Computed values

amorphous SiO₂ with 4.1 OH/nm², band of the bend of CH bonded to two C and Ru (mixed with the C-C stretch of CH bonded to two C and Ru; the highest in wavenumber of 4 such; 2 modes per cell) at the reacting site before the step O-H* + O-Ru(C5H5)* → (O)2Ru* + CpH (earlier: RuCp2 binds at O-H and loses Cp as CpH), 1.5 nm² supercell by r²SCAN+rVV10 (remark: one small patch, and a learned potential made the glass) → share of the assigned vibration in the band 59 %
aqueous reaction SiF3(CH=CH2) + HF → CH2(=CH2) + SiF4, 1 mol dm⁻³ in pure water, undissociated forms, no explicit solvent by ωB97M-V/C-PCM//B3LYP-D4 (remark: checked against only a few measurements) → G(products) − G(reactants) at 25 °C -107.8 kJ mol⁻¹
HfO2 in Pca21, Ta on Hf's site next to interstitial H, charge -3, spin 1/2, about C1 symmetry, nucleus: O with 3 Hf at 2.10 to 2.24 Å and 1 Ta at 2.33 Å, 2.33 Å from the atom with the most spin by DFT-HSE06 (remark: the electron may be partly the host's own; the sign means little, as η is near 1) → ¹⁷O quadrupolar coupling constant CQ -1.19 MHz, η_EFG 0.96
CH₃CH₂OH(ads) → CH₃CH₂O(ads) + H(ads) on Ru(0001) at a CO precoverage of 9.8 nm⁻², 1.02 nm² surface supercell by rev-vdW-DF2 (remark: the barrier may be too high, as the path starts above the reactants' lowest state) → breaking O-H bond distance at the TS 1.38 Å, ν_imag of the transition state (magnitude, slab frozen) 1117 cm^-1, total net Bader charge of the adsorbed species in the TS geometry -0.12 e, zero-point energy correction to the forward activation energy -0.23 eV